First-principles data

At the r2SCAN+rVV10 level, Ba3As4O12Br2 in P-3 shows a bulk modulus of 47 GPa. According to r2SCAN, hexagonal Ag1 In3 Pt2 Y3 in P-62m, no. 189 has a bulk modulus of 98 GPa. At the r2SCAN level, triclinic B4 Hf1 Nb1 Rh4 in P1, no. 1 shows a bulk modulus of 257 GPa. At the r2SCAN level, tetragonal In1 Ni6 Ta1 in P4/mmm, no. 123 shows a bulk modulus of 204 GPa.